Computed values

When the band of the Si-O stretch of OH bonded to Si (mixed with the motion of the slab's own bonds; the lower in wavenumber of 2 such; one mode per cell) at the reacting site after the step O-H* + SiH3(NiPr2) → O-SiH3* + HNiPr2 on hydroxylated α-cristobalite SiO2(101) (single silanols, 4.9 OH/nm²) (simulation cell of 1.6 nm²) is calculated with r²SCAN+rVV10 (remark: the product may have lower forms), the average bond length for the stretching mode is 1.629 Å, the axial component of the bond's Cartesian interatomic force constant is 26.5 eV/Å² and the contrib. of named motion to band is 74 %.